formula	space group	theory	calculated energy band gap [eV]
RbBe$_2$PuCl$_8$	#148	HSE06	3.63
In12Sn3Bi	P4/mmm	r2SCAN	0.00
Sr$_3$La$_4$Te$_8$	#12	HSE06	0.00
Cu2SF	Imma	r2SCAN	0.00